First-principles data

crystal  system  method  remark  Zr 3d5/2 core ionization energy (relative to the vacuum level of the surface with no adsorbate, calibrated using one experimental peak) [eV]
hydroxyl-terminated hexagonal La2O3(0001) with a surface OH density of 10.0 nm⁻²  Zr atom (in C7H11NZr; bonded to N and 5 C, and to 3 O of the surface) of the adsorbed product of the step O-H* + O-Zr(C5H5)(NMe2)2* → (O)2Zr(C5H5)(NMe2)* + HNMe2 (earlier: ZrCp(NMe2)3 binds at O-H and loses NMe2 as HNMe2), surface concentration Γ = 0.83 nm⁻²  PBEsol ΔSCF on r2SCAN+rVV10 geometries  its lab check passed, but had no case like this; one of several forms of this termination; the surface is metastable, as it has a lower form; its calibration, in a metal, may not carry over; the product may have lower forms; a little less sure, as it converged slowly; less sure for a transition metal in a compound  183.92